Computed values

At the r2SCAN meta-GGA level, Zn2Ir5SiB2 [P4/mbm] shows a N_5d(EF) of Ir in states/(eV·Ir atom) of 0.14, a N_3d(EF) of Zn in states/(eV·Zn atom) of 0.005, a N_3p(EF) of Si in states/(eV·Si atom) of 0.054 and a N_2p(EF) of B in states/(eV·B atom) of 0.056. At the r2SCAN meta-GGA level, GaVTiC [P-6m2] shows a NN V–C separation of 2.04 angstrom, a NN Ti–C separation of 2.09 angstrom, a NN V–Ga separation of 2.70 angstrom and a NN Ti–Ga separation of 2.80 angstrom. At the r2SCAN meta-GGA level, Rh6FeMn5 [Immm] shows an average volume of manganese atoms by Bader partitioning of 10.4 Å³, an average volume of iron atoms by Bader partitioning of 10.5 Å³ and an average volume of rhodium atoms by Bader partitioning of 17.4 Å³. According to r2SCAN meta-GGA, PtPd4Zr [Cmmm] has a reflectivity (450 nm) of 59 %, a reflectivity (550 nm) of 57 %, a reflectivity (633 nm) of 55 % and a reflectivity (650 nm) of 55 %.